## Al(Me-amd)I2(ads) → AlI2(ads) + Me-amd(ads) on Al-terminated NiAl(100), Me-amd: N,N'-dimethylacetamidinate
harmonic transition-state theory on optB88-vdW//rev-vdW-DF2 results
remark: the same calculation in rev-vdW-DF2 missed its lab check on barriers; an adsorbate has partly split; the surface itself rearranges; only an estimate, as no saddle converged; further bonds break past the saddle
common logarithm of the rate constant of the back reaction in s⁻¹ per site, at 300 °C and unit coverages: 3.5

## the reaction N(CH3)2* → CH3NCH2* + H* on Al-terminated Al3Ta(110) precovered with 17.2 Al per nm², 1.4 nm² cell
harmonic transition-state theory on rev-vdW-DF2 results
remark: this method missed its lab check on clean surfaces' barriers; the surface itself rearranges; the barrier may be too high, as the path starts above the reactants' lowest state; the saddle has no imaginary mode on a rigid slab
common logarithm of the rate constant of the back reaction in s⁻¹ per site, at 300 °C and unit coverages: 5.5

## *SiH4 + *I → *SiH3 + *HI on tetragonal MoSi2(112), Si-terminated, with 5.6 I/nm² preadsorbed, lateral cell area: 1.24 nm²
harmonic transition-state theory on rev-vdW-DF2 results
remark: this method missed its lab check on clean surfaces' barriers; the surface itself rearranges; the search may have missed a lower arrangement of the layer
common logarithm of the rate constant of the back reaction in s⁻¹ per site, at 300 °C and unit coverages: 4.6

## reaction MoCp2Cl2* + Zn* → MoCp2Cl* + ZnCl* on Mo(110)
harmonic transition-state theory on optB88-vdW//rev-vdW-DF2 results
remark: the same calculation in rev-vdW-DF2 missed its lab check on barriers; an adsorbate's ring lies on the surface, and has nearly left its metal; the barrier may be far too high, as the path may not begin at the reactant's lowest pose; DFT didn't follow the whole path
common logarithm of the rate constant of the back reaction in s⁻¹ per site, at 300 °C and unit coverages: -23.7

## reaction SiH2I2* → SiH2I* + I* on Ni-terminated δ-Ni2Si(100) (axes b < a < c) precovered with 2.9 CH2CHCH2 per nm², lateral cell area: 1.05 nm²
harmonic transition-state theory on RPBE//rev-vdW-DF2 results
remark: the layer rearranges into a higher form than its reference, and a lower one may exist; the barrier may be too high, as the path starts above the reactants' lowest state; the saddle has no imaginary mode on a rigid slab; the barrier may be too low, as DFT didn't follow the whole path
common logarithm of the rate constant of the back reaction in s⁻¹ per site, at 300 °C and unit coverages: -0.1

## dissociation of adsorbed MoOCl3 into MoOCl2* and Cl* on Si-terminated Mo5Si3(110)
harmonic transition-state theory on RPBE//rev-vdW-DF2 results
remark: the barrier may be too low, as DFT didn't follow the whole path
common logarithm of the rate constant of the back reaction in s⁻¹ per site, at 300 °C and unit coverages: 6.8
log10 γ at 300 °C, γ = reaction probability per gas-surface collision: 0.0

## Co–CH3C(O)CC(CH3)O bond cleavage, Co(CH3C(O)CC(CH3)O)* → Co* + CH3C(O)CC(CH3)O*, on Co/Si-terminated CoSi2 (110)
harmonic transition-state theory on optB88-vdW//rev-vdW-DF2 results
remark: the same calculation in rev-vdW-DF2 missed its lab check on barriers; the surface itself rearranges; the barrier may be too low, as DFT didn't follow the whole path
common logarithm of the rate constant of the back reaction in s⁻¹ per site, at 300 °C and unit coverages: 5.6

## surface reaction SiH2(CH3)2_ads → SiH2CH3_ads + CH3_ads over Pt(111)
harmonic transition-state theory on RPBE//rev-vdW-DF2 results
remark: the path may rise further; it probably has a faster way to split; only an estimate, as no saddle converged; a reactant or product has no intact minimum; further bonds break past the saddle
common logarithm of the rate constant of the back reaction in s⁻¹ per site, at 300 °C and unit coverages: 1.8

## reaction AlH(EtCp)* → AlH* + (EtCp)* on Al/Ru-terminated RuAl(110)
harmonic transition-state theory on optB88-vdW//rev-vdW-DF2 results
remark: the same calculation in rev-vdW-DF2 missed its lab check on barriers
common logarithm of the rate constant of the back reaction in s⁻¹ per site, at 300 °C and unit coverages: 8.7

## Mo(C6H6)2(NH3)* → Mo(C6H6)2* + NH3* on the Mo/N-terminated β-Mo2N(001) surface
harmonic transition-state theory on optB88-vdW//rev-vdW-DF2 results
remark: the same calculation in rev-vdW-DF2 missed its lab check on barriers; an adsorbed state has a lower form, perhaps behind a barrier; the program warned about an electronic state; a lower minimum than the products' lies just after the saddle; no saddle, as the path falls straight to the products
common logarithm of the rate constant of the back reaction in s⁻¹ per site, at 300 °C and unit coverages: 13.1

## step NH3* + Cl* → NH2* + HCl* on Ni2Al3(10-11) with Al termination
harmonic transition-state theory on rev-vdW-DF2 results
remark: this method missed its lab check on barriers
common logarithm of the rate constant of the back reaction in s⁻¹ per site, at 300 °C and unit coverages: 9.0

## conversion of surface-bound N2O to surface-bound N2 and one O adatom on Ir(111) with acac preadsorbed at an areal density of 3.1 nm⁻², 1.61 nm² cell, acac: acetylacetonate
harmonic transition-state theory on optB88-vdW//rev-vdW-DF2 results
remark: the same calculation in rev-vdW-DF2 missed its lab check on clean surfaces' barriers; the layer rearranges into a lower form than its reference; the layer has a lower arrangement that the search missed; the search may have missed a lower arrangement of the layer
common logarithm of the rate constant of the back reaction in s⁻¹ per site, at 300 °C and unit coverages: -1.0

## the reaction Ru(C6H6)(chd)* → Ru(cyclo[CH2CHCHCHCHCH])(C6H6)* + H* on Ru(0001), chd: 1,3-cyclohexadiene
harmonic transition-state theory on optB88-vdW//rev-vdW-DF2 results
remark: the same calculation in rev-vdW-DF2 missed its lab check on barriers; an adsorbate's ring lies on the surface, and has nearly left its metal
common logarithm of the rate constant of the back reaction in s⁻¹ per site, at 300 °C and unit coverages: -17.3

## the reaction Ni(tmeda)Cl2* + Al(CH3)2* → Ni(tmeda)Cl* + Al(CH3)2Cl* on Ni(111), tmeda: tetramethylethylenediamine
harmonic transition-state theory on optB88-vdW//rev-vdW-DF2 results
remark: the same calculation in rev-vdW-DF2 missed its lab check on barriers; a bond is so stretched that an adsorbate may be little more than its pieces; a pose with a barely broken bond is lower; the path may rise further; only an estimate, as no saddle converged
common logarithm of the rate constant of the back reaction in s⁻¹ per site, at 300 °C and unit coverages: 5.3

## reaction Si2H6* → 2 SiH3* on Rh(111) precovered with 2.5 Me-amd per nm², 1.57 nm² cell, Me-amd: N,N'-dimethylacetamidinate
harmonic transition-state theory on RPBE//rev-vdW-DF2 results
remark: a bond is so stretched that an adsorbate may be little more than its pieces; the path may rise further; only an estimate, as no saddle converged; further bonds break past the saddle
common logarithm of the rate constant of the back reaction in s⁻¹ per site, at 300 °C and unit coverages: -16.1

## dissociation of Co(cyclo[CCHCHCHCH])(CO)2* into Co(CO)2* and cyclo[CCHCHCHCH]* on Al/Co-terminated CoAl(110)
harmonic transition-state theory on optB88-vdW//rev-vdW-DF2 results
remark: the same calculation in rev-vdW-DF2 missed its lab check on barriers; a ligand is bound by another atom than usual; no saddle, and the path may rise further
common logarithm of the rate constant of the back reaction in s⁻¹ per site, at 300 °C and unit coverages: 6.4